Relaxed structures from a DFT study of P on Sb's site at the Sb core of the 90° Shockley partial in GaSb (F-43m)

They can include metastable forms and reference structures, such as a clean host or a free molecule. Learned potentials proposed many of the starting structures, and made any amorphous part.

The defect in the dipole's cell (Ga288PSb287, charge -2), relaxed in r2SCAN:
576
Lattice="21.2393 -21.3152 0.0118 23.7565 21.3152 -0.032 0 0 17.3492" pbc="T T T"
Sb 22.12 -18.208 0.017
Ga 24.593 -17.307 0.016
Sb 16.971 -14.646 0.011
Sb 24.489 -14.649 0.013
Ga 19.48 -13.753 0.016
Ga 26.954 -13.712 0.007
Sb 11.882 -11.103 0.019
Sb 19.447 -11.088 0.013
Sb 26.922 -11.071 0.005
Ga 21.957 -10.203 0.011
Sb 29.433 -7.554 -0.001
Sb 21.993 -7.543 0.014
Ga 31.928 -6.691 0.015
Ga 9.303 -6.623 0.019
Ga 16.984 -6.644 0.007
Ga 24.503 -6.649 0.011
Sb 9.211 -3.957 0.022
Sb 17.108 -3.982 0.005
Sb 24.655 -3.991 0.002
Ga 4.147 -3.104 0.018
Ga 19.663 -3.107 0.016
Ga 27.186 -3.102 -0.008
Sb 20.018 -0.46 0.02
Ga 1.243 0.449 0.043
Ga 22.541 0.451 0.019
Sb 38.343 3.042 -0.006
Sb 22.857 3.101 0.012
Sb 15.512 3.24 0.006
Ga 33.085 3.892 0.026
Ga 25.387 3.999 0.016
Ga 40.834 4.004 -0.013
Ga 17.992 4.058 0.009
Sb 33.1 6.589 0.001
Sb 18.063 6.69 0.005
Sb 25.503 6.659 0.007
Ga 28.03 7.532 0.012
Ga 35.629 7.513 -0.011
Ga 20.548 7.568 0.002
Sb 20.571 10.215 -0.002
Sb 28.065 10.199 0.002
Ga 15.612 11.034 0.001
Ga 23.06 11.108 -0.006
Ga 30.582 11.089 0.008
Sb 15.592 13.659 0.023
Sb 23.022 13.763 -0.013
Sb 30.555 13.761 -0.006
Ga 25.514 14.654 -0.011
Sb 25.408 17.311 -0.02
Ga 34.461 -3.287 0.113
Sb 3.783 -0.447 0.106
Ga 8.6 0.433 0.082
Ga 14.937 0.682 0.352
Sb 34.982 -0.703 0.504
Ga 12.651 0.671 1.349
Sb 13.229 -3.86 2.008
Sb 37.557 -0.653 1.959
Sb 11.873 3.163 2.028
Sb 30.624 -11.088 2.149
Ga 13.173 -6.55 2.098
Ga 38.012 -3.253 2.137
Ga 42.514 0.46 2.145
Ga 7.028 4.06 2.126
Ga 14.281 4.164 2.134
Ga 9.414 7.601 2.101
Sb 21.636 17.289 2.135
Ga 24.108 18.192 2.142
Sb 18.382 -18.201 2.179
Ga 20.87 -17.297 2.185
Sb 20.751 -14.642 2.181
Sb 28.189 -14.617 2.158
Ga 15.657 -13.797 2.181
Ga 23.244 -13.753 2.178
Sb 15.655 -11.107 2.174
Sb 23.205 -11.096 2.177
Ga 33.12 -10.262 2.163
Ga 10.624 -10.17 2.192
Ga 18.178 -10.205 2.184
Ga 25.695 -10.193 2.178
Sb 33.106 -7.641 2.176
Sb 10.635 -7.47 2.181
Sb 18.219 -7.531 2.192
Sb 25.728 -7.542 2.178
Ga 35.6 -6.85 2.224
Ga 20.75 -6.654 2.186
Ga 28.225 -6.655 2.17
Sb 5.453 -3.972 2.197
Sb 20.892 -3.992 2.191
Sb 28.34 -4.001 2.182
Ga 23.431 -3.095 2.176
Ga 30.844 -3.131 2.18
Ga 7.96 -3.021 2.235
Ga 15.86 -3.042 2.152
Sb 31.158 -0.478 2.19
Sb 23.766 -0.446 2.182
Ga 18.898 0.446 2.212
Ga 26.34 0.442 2.159
Sb 34.302 3.021 2.242
Sb 4.594 3.102 2.174
Sb 19.146 3.102 2.18
Sb 26.653 3.094 2.169
Ga 29.235 3.929 2.181
Ga 36.939 3.855 2.154
Ga 21.645 4 2.181
Sb 29.306 6.614 2.167
Sb 36.89 6.566 2.152
Sb 21.761 6.657 2.172
Sb 14.343 6.776 2.163
Ga 31.849 7.487 2.193
Ga 16.843 7.566 2.174
Ga 24.264 7.556 2.174
Sb 16.85 10.195 2.178
Sb 24.304 10.216 2.167
Sb 31.871 10.187 2.172
Ga 19.324 11.095 2.164
Ga 26.812 11.106 2.168
Sb 19.283 13.74 2.156
Sb 26.787 13.772 2.162
Ga 21.758 14.638 2.154
Ga 29.295 14.677 2.167
Sb 23.78 20.852 2.16
Sb 35.598 -4.243 2.269
Sb 16.405 -0.424 2.25
Ga 5.088 0.458 2.259
Sb 7.679 -0.355 2.421
Ga 33.671 0.433 2.449
Sb 12.664 -0.376 3.877
Ga 12.078 -2.974 4.23
Ga 38.678 0.433 4.202
Ga 10.669 4.117 4.227
Sb 16.97 -14.658 4.344
Sb 24.482 -14.652 4.348
Ga 19.479 -13.762 4.347
Ga 26.959 -13.756 4.341
Sb 19.449 -11.099 4.346
Sb 26.913 -11.109 4.342
Ga 14.393 -10.162 4.332
Ga 21.958 -10.211 4.346
Ga 29.394 -10.226 4.326
Sb 22 -7.552 4.347
Sb 29.395 -7.594 4.342
Sb 14.412 -7.466 4.306
Ga 31.884 -6.771 4.341
Ga 24.505 -6.649 4.347
Sb 39.206 -4.065 4.345
Sb 24.638 -3.995 4.348
Sb 41.254 -0.465 4.264
Ga 1.244 0.454 4.337
Sb 15.428 3.115 4.282
Sb 22.873 3.098 4.342
Sb 38.313 3.083 4.316
Sb 8.204 3.231 4.328
Ga 17.919 3.986 4.34
Ga 25.407 3.991 4.341
Ga 40.831 3.993 4.309
Sb 18.031 6.639 4.341
Sb 10.654 6.744 4.254
Sb 25.519 6.658 4.333
Ga 20.521 7.536 4.337
Ga 28.05 7.536 4.334
Ga 35.629 7.498 4.331
Ga 13.126 7.613 4.337
Sb 13.116 10.233 4.34
Sb 20.553 10.19 4.331
Sb 28.092 10.216 4.328
Ga 23.043 11.091 4.334
Ga 30.614 11.13 4.333
Sb 23.006 13.748 4.326
Sb 30.621 13.823 4.326
Ga 18.047 14.606 4.335
Ga 25.497 14.639 4.325
Sb 25.374 17.295 4.317
Ga 20.403 18.198 4.308
Sb 22.125 -18.205 4.353
Ga 24.6 -17.303 4.355
Sb 11.883 -11.113 4.354
Ga 16.959 -6.607 4.358
Ga 9.387 -6.505 4.359
Sb 31.923 -4.157 4.365
Sb 17.057 -3.934 4.369
Sb 9.412 -3.792 4.361
Ga 34.391 -3.298 4.412
Ga 4.105 -3.119 4.351
Ga 19.639 -3.088 4.357
Ga 27.147 -3.093 4.356
Sb 3.756 -0.458 4.357
Sb 27.486 -0.453 4.365
Sb 19.984 -0.44 4.43
Ga 15.147 0.44 4.397
Ga 22.534 0.447 4.368
Sb 30.452 3.026 4.382
Ga 33.058 3.872 4.436
Sb 33.098 6.574 4.389
Ga 15.619 11.04 4.358
Sb 15.599 13.661 4.384
Ga 30.04 0.363 4.452
Ga 8.793 0.665 4.696
Sb 34.023 -0.731 4.754
Ga 11.073 0.658 5.701
Sb 37.704 -0.497 6.449
Ga 42.495 0.448 6.446
Sb 11.817 3.149 6.376
Ga 9.426 7.587 6.443
Sb 18.357 -18.209 6.517
Ga 20.852 -17.311 6.521
Sb 20.74 -14.651 6.521
Sb 28.188 -14.607 6.525
Ga 15.696 -13.755 6.511
Ga 23.236 -13.762 6.519
Sb 15.672 -11.081 6.497
Sb 23.196 -11.104 6.518
Sb 30.631 -11.093 6.489
Ga 10.623 -10.177 6.523
Ga 18.193 -10.2 6.513
Ga 25.686 -10.201 6.508
Ga 33.116 -10.23 6.519
Sb 25.716 -7.551 6.518
Sb 33.105 -7.609 6.523
Sb 10.634 -7.478 6.524
Sb 18.231 -7.536 6.508
Ga 20.757 -6.659 6.513
Ga 28.211 -6.666 6.516
Ga 13.168 -6.556 6.496
Sb 5.428 -4.007 6.507
Sb 20.894 -4.002 6.514
Sb 28.314 -4.022 6.529
Sb 13.217 -3.863 6.485
Ga 37.959 -3.158 6.502
Ga 7.922 -3.05 6.508
Ga 23.429 -3.104 6.523
Ga 30.789 -3.109 6.527
Sb 31.406 -0.553 6.529
Sb 23.742 -0.455 6.522
Ga 26.253 0.455 6.512
Sb 4.595 3.115 6.513
Sb 19.122 3.089 6.511
Sb 26.627 3.101 6.519
Ga 14.3 4.022 6.471
Ga 21.637 3.982 6.504
Ga 29.194 3.968 6.53
Ga 37.018 3.964 6.519
Ga 7.04 4.073 6.524
Sb 21.756 6.645 6.503
Sb 29.286 6.641 6.516
Sb 36.945 6.638 6.499
Sb 14.322 6.674 6.493
Ga 16.815 7.529 6.511
Ga 24.263 7.539 6.501
Ga 31.822 7.522 6.531
Sb 16.839 10.168 6.526
Sb 24.301 10.2 6.497
Sb 31.862 10.209 6.51
Ga 19.32 11.069 6.502
Ga 26.808 11.087 6.495
Sb 19.289 13.715 6.495
Sb 26.776 13.751 6.489
Ga 21.757 14.643 6.493
Ga 29.281 14.647 6.488
Sb 21.642 17.3 6.49
Ga 24.117 18.204 6.491
Sb 23.807 20.867 6.482
Ga 35.596 -6.789 6.558
Sb 35.563 -4.168 6.591
Ga 15.812 -3.004 6.558
Sb 7.339 -0.433 6.615
Ga 18.669 0.449 6.59
Ga 4.86 0.452 6.56
Sb 34.501 3.024 6.596
Sb 16.065 -0.342 6.743
Ga 35.224 0.437 6.763
Sb 11.072 -0.409 8.208
Sb 14.442 -7.522 8.642
Ga 11.711 -3.003 8.555
Sb 41.373 -0.47 8.649
Ga 29.954 0.346 8.554
Ga 38.88 0.411 8.609
Ga 10.685 4.098 8.563
Sb 10.646 6.726 8.612
Sb 22.12 -18.208 8.691
Ga 24.593 -17.308 8.69
Sb 24.488 -14.651 8.687
Sb 16.97 -14.645 8.687
Ga 19.479 -13.754 8.692
Ga 26.953 -13.715 8.681
Sb 11.877 -11.113 8.695
Sb 19.443 -11.091 8.689
Sb 26.918 -11.075 8.68
Ga 14.399 -10.203 8.67
Ga 21.953 -10.207 8.687
Ga 29.406 -10.201 8.657
Sb 29.423 -7.563 8.681
Sb 21.983 -7.549 8.69
Ga 24.489 -6.656 8.687
Ga 31.916 -6.706 8.694
Ga 9.304 -6.623 8.692
Ga 16.98 -6.648 8.679
Sb 31.927 -4.077 8.74
Sb 39.173 -4.085 8.668
Sb 9.213 -3.957 8.694
Sb 17.103 -3.986 8.674
Sb 24.631 -4.003 8.706
Ga 4.149 -3.104 8.691
Ga 19.657 -3.112 8.682
Ga 27.146 -3.098 8.704
Sb 20.003 -0.464 8.683
Sb 27.4 -0.456 8.695
Ga 1.248 0.449 8.715
Ga 22.517 0.452 8.671
Sb 30.434 3.01 8.687
Sb 38.344 3.047 8.672
Sb 8.269 3.114 8.662
Sb 22.853 3.099 8.68
Sb 15.514 3.239 8.679
Ga 33.035 3.85 8.717
Ga 25.383 3.997 8.681
Ga 40.834 4.009 8.665
Ga 17.995 4.054 8.681
Sb 33.089 6.561 8.683
Sb 18.066 6.686 8.679
Sb 25.502 6.658 8.677
Ga 28.027 7.537 8.681
Ga 35.615 7.499 8.665
Ga 13.124 7.591 8.659
Ga 20.551 7.564 8.673
Sb 13.11 10.223 8.674
Sb 20.574 10.211 8.671
Sb 28.064 10.203 8.672
Ga 15.606 11.054 8.692
Ga 23.062 11.105 8.665
Ga 30.583 11.088 8.681
Sb 15.58 13.685 8.72
Sb 23.023 13.76 8.659
Sb 30.556 13.76 8.667
Ga 18.045 14.593 8.657
Ga 25.516 14.651 8.66
Sb 25.411 17.309 8.653
Ga 20.378 18.18 8.663
Ga 34.417 -3.285 8.793
Sb 3.786 -0.447 8.78
Ga 8.601 0.434 8.757
Ga 14.944 0.679 9.022
Sb 34.812 -0.691 9.166
Ga 12.657 0.668 10.021
Sb 37.488 -0.6 10.61
Sb 13.227 -3.862 10.681
Sb 11.876 3.16 10.702
Sb 28.192 -14.612 10.832
Sb 15.646 -11.117 10.848
Sb 30.628 -11.083 10.822
Ga 28.205 -6.668 10.849
Ga 13.172 -6.552 10.772
Ga 37.95 -3.194 10.841
Ga 15.858 -3.045 10.824
Sb 31.019 -0.553 10.813
Ga 26.182 0.461 10.843
Ga 42.534 0.466 10.817
Sb 4.597 3.104 10.848
Ga 36.927 3.831 10.834
Ga 29.199 3.963 10.846
Ga 7.031 4.063 10.8
Ga 14.285 4.156 10.812
Sb 36.876 6.547 10.827
Sb 29.289 6.638 10.849
Sb 21.763 6.654 10.844
Sb 14.349 6.767 10.844
Ga 9.418 7.605 10.777
Ga 16.847 7.562 10.848
Ga 24.264 7.556 10.845
Sb 24.305 10.216 10.839
Sb 31.868 10.187 10.846
Ga 19.331 11.09 10.84
Ga 26.812 11.11 10.84
Sb 19.289 13.735 10.833
Sb 26.789 13.774 10.834
Ga 21.764 14.634 10.829
Ga 29.297 14.679 10.839
Sb 21.653 17.284 10.817
Ga 24.121 18.192 10.819
Sb 23.793 20.852 10.835
Sb 18.387 -18.198 10.852
Ga 20.874 -17.296 10.859
Sb 20.752 -14.642 10.856
Ga 15.647 -13.808 10.855
Ga 23.244 -13.754 10.853
Sb 23.203 -11.1 10.852
Ga 10.621 -10.171 10.866
Ga 18.169 -10.214 10.859
Ga 25.692 -10.198 10.854
Ga 33.112 -10.229 10.861
Sb 25.713 -7.551 10.853
Sb 33.092 -7.595 10.877
Sb 10.634 -7.471 10.856
Sb 18.206 -7.54 10.867
Ga 35.582 -6.793 10.916
Ga 20.734 -6.663 10.86
Sb 5.458 -3.97 10.869
Sb 20.858 -4.001 10.87
Sb 28.346 -4.024 10.88
Ga 23.385 -3.099 10.857
Ga 7.965 -3.02 10.908
Sb 16.407 -0.429 10.925
Sb 23.656 -0.446 10.876
Ga 18.9 0.442 10.887
Ga 5.092 0.46 10.932
Sb 34.273 2.97 10.93
Sb 19.147 3.097 10.852
Sb 26.62 3.101 10.852
Ga 21.645 3.997 10.853
Ga 31.84 7.486 10.864
Sb 16.855 10.193 10.853
Sb 35.508 -4.171 11.003
Ga 30.885 -3.239 11.033
Sb 7.682 -0.355 11.096
Ga 33.472 0.405 11.157
Sb 12.668 -0.377 12.553
Ga 38.702 0.427 12.823
Ga 12.08 -2.974 12.905
Sb 41.274 -0.463 12.931
Ga 29.866 0.421 12.945
Ga 10.671 4.116 12.901
Sb 10.656 6.744 12.928
Sb 22.133 -18.199 13.027
Ga 24.607 -17.295 13.029
Sb 16.969 -14.658 13.017
Sb 24.492 -14.642 13.022
Ga 19.478 -13.764 13.021
Ga 26.97 -13.74 13.015
Sb 11.878 -11.118 13.028
Sb 19.445 -11.102 13.021
Sb 26.932 -11.088 13.015
Ga 14.389 -10.167 13.007
Ga 21.953 -10.216 13.02
Ga 29.42 -10.199 12.998
Sb 21.986 -7.558 13.021
Sb 29.425 -7.557 13.009
Sb 14.407 -7.471 12.981
Ga 24.489 -6.656 13.019
Ga 16.953 -6.612 13.034
Ga 31.882 -6.591 13.008
Ga 9.388 -6.502 13.033
P 31.888 -4.2 13.012
Sb 39.203 -4.056 13
Sb 24.605 -4.002 13.02
Sb 17.042 -3.938 13.048
Sb 9.414 -3.79 13.036
Ga 4.116 -3.118 13.025
Ga 19.618 -3.091 13.038
Ga 27.11 -3.113 13.014
Sb 3.763 -0.457 13.031
Sb 27.366 -0.457 13.01
Ga 1.254 0.46 13.011
Sb 30.424 3.044 13.037
Sb 15.432 3.106 12.957
Sb 22.86 3.103 13.025
Sb 38.323 3.073 12.985
Sb 8.206 3.232 13.003
Ga 17.923 3.979 13.015
Ga 25.389 4.007 13.016
Ga 40.836 3.995 12.98
Sb 18.037 6.631 13.012
Sb 25.512 6.671 13.014
Ga 20.525 7.531 13.012
Ga 35.624 7.492 13.005
Ga 13.127 7.614 13.012
Ga 28.039 7.56 13.01
Sb 13.119 10.236 13.015
Sb 20.561 10.184 13.004
Sb 28.088 10.233 13.007
Ga 15.622 11.045 13.025
Ga 23.048 11.089 13.008
Ga 30.613 11.137 13.005
Sb 15.599 13.668 13.048
Sb 23.013 13.745 13
Sb 30.622 13.828 13
Ga 18.048 14.613 13.003
Ga 25.503 14.638 13
Sb 25.388 17.294 12.991
Ga 20.406 18.2 12.977
Ga 34.105 -3.379 13.141
Sb 19.955 -0.442 13.125
Ga 15.152 0.433 13.075
Ga 22.492 0.455 13.076
Ga 33.052 3.87 13.107
Sb 33.088 6.573 13.062
Ga 8.794 0.666 13.371
Sb 33.775 -0.743 13.603
Ga 11.074 0.657 14.375
Sb 31.187 -0.705 14.93
Ga 30.84 -3.337 14.983
Ga 37.92 -3.152 15.127
Sb 37.703 -0.486 15.068
Ga 42.505 0.451 15.112
Sb 11.818 3.148 15.05
Ga 14.302 4.016 15.143
Ga 9.429 7.59 15.117
Sb 18.361 -18.209 15.188
Ga 20.855 -17.31 15.194
Sb 20.741 -14.652 15.194
Sb 28.19 -14.603 15.199
Ga 15.697 -13.755 15.185
Ga 23.236 -13.765 15.193
Sb 15.672 -11.081 15.171
Sb 23.194 -11.109 15.191
Sb 30.634 -11.088 15.164
Ga 10.623 -10.175 15.196
Ga 18.193 -10.201 15.188
Ga 25.684 -10.212 15.181
Ga 33.106 -10.196 15.171
Sb 25.701 -7.565 15.187
Sb 33.092 -7.56 15.167
Sb 10.633 -7.476 15.199
Sb 18.229 -7.537 15.185
Ga 35.598 -6.798 15.225
Ga 20.754 -6.659 15.19
Ga 28.194 -6.703 15.177
Ga 13.168 -6.556 15.172
Sb 35.517 -4.178 15.225
Sb 28.313 -4.067 15.154
Sb 5.43 -4.006 15.184
Sb 20.883 -4.001 15.191
Sb 13.215 -3.863 15.163
Ga 23.413 -3.101 15.195
Ga 7.924 -3.049 15.184
Ga 15.809 -3.005 15.241
Sb 23.744 -0.452 15.212
Ga 4.861 0.455 15.237
Ga 26.257 0.469 15.201
Sb 4.596 3.118 15.189
Sb 19.121 3.089 15.193
Sb 26.616 3.114 15.192
Ga 21.633 3.986 15.189
Ga 29.175 3.986 15.182
Ga 37.031 3.961 15.184
Ga 7.041 4.076 15.198
Sb 21.755 6.648 15.184
Sb 36.946 6.637 15.172
Sb 14.326 6.666 15.161
Sb 29.282 6.655 15.185
Ga 16.819 7.522 15.178
Ga 24.26 7.544 15.182
Ga 31.82 7.533 15.2
Sb 16.846 10.16 15.186
Sb 24.301 10.204 15.177
Sb 31.859 10.216 15.182
Ga 19.324 11.066 15.17
Ga 26.808 11.092 15.177
Sb 19.295 13.713 15.158
Sb 26.776 13.755 15.169
Ga 21.762 14.641 15.164
Ga 29.282 14.649 15.164
Sb 21.655 17.298 15.151
Ga 24.127 18.205 15.159
Sb 23.814 20.869 15.152
Sb 7.339 -0.432 15.291
Ga 18.661 0.45 15.284
Sb 34.515 3.018 15.256
Sb 16.059 -0.344 15.429
Ga 35.229 0.422 15.463
Sb 11.071 -0.408 16.883
Ga 11.71 -3.003 17.233
Ga 10.684 4.098 17.237
Ga 14.405 -10.197 17.345
Ga 29.412 -10.195 17.333
Sb 14.446 -7.518 17.318
Sb 31.956 -4.051 17.309
Sb 39.18 -4.089 17.282
Sb 27.563 -0.459 17.297
Sb 41.371 -0.467 17.308
Ga 30.162 0.4 17.271
Ga 38.864 0.397 17.266
Sb 8.267 3.114 17.337
Sb 30.484 3.058 17.311
Sb 10.645 6.726 17.285
Ga 13.122 7.591 17.317
Sb 13.11 10.223 17.317
Ga 18.049 14.588 17.318
Ga 20.383 18.183 17.309
